First-principles data

amorphous SiO₂ surface carrying 4.1 × 10¹⁴ OH/cm², band of the O-H stretch of hydrogen-bonded OH bonded to Si (the 3rd highest in wavenumber of 3 such; one mode per cell) at the reacting site after the step O-H* + SiMe3(NEt2) → O-SiMe2(NEt2)* + CH4, 1.5 nm² cell; PBEsol (remark: not checked against measurements; one small patch, and a learned potential made the glass; the product may have lower forms); out-of-plane IR intensity per cell 430 km/mol